DFT results

dilute solid solution of bismuth in silver held at 400 °C and −0.8 GPa
functional: PBEsol barriers and modes in the five-frequency model
remark: positive pressure is hydrostatic tension
solute diffusion coefficient as log₁₀ D (D in cm²/s): -13.85

dilute solid solution of silicon in aluminum held at 190 °C and +0.7 GPa
functional: PBEsol barriers and modes in the five-frequency model
remark: positive pressure is hydrostatic tension
solute diffusion coefficient as log₁₀ D (D in cm²/s): -15.33

dilute solid solution of thallium in copper held at 500 °C and +0.4 GPa
functional: PBEsol barriers and modes in the five-frequency model
remark: positive pressure is hydrostatic tension
solute diffusion coefficient as log₁₀ D (D in cm²/s): -13.48

dilute solid solution of hafnium in copper held at 175 °C and −1.5 GPa
functional: PBEsol barriers and modes in the five-frequency model
remark: positive pressure is hydrostatic tension
solute diffusion coefficient as log₁₀ D (D in cm²/s): -22.43